Computed values

crystal; space group; case; method; result
ordered In0.5Al0.5P; R3m; uniaxial strain ∥ [11-20]: +1.2%; DFT (r2SCAN); "cell length a 4.021 Å; lattice parameter c 39.44 Å; mass density 3.648 g cm⁻³; avg. NN distance rNN 2.428 Å; minimum distance from Al to its nearest neighbors 2.357 Å; distance from Al to its farthest first-shell neighbor 2.444 Å"
NbHfPb2O6; P4/mmm; -; DFT-PBEsol; "cell length a 5.761 Å; lattice parameter c 4.075 Å; mass density 9.599 g cm⁻³; avg. NN distance rNN 2.189 Å; minimum distance from Hf to its nearest neighbors 2.038 Å; distance from Hf to its farthest first-shell neighbor 2.070 Å"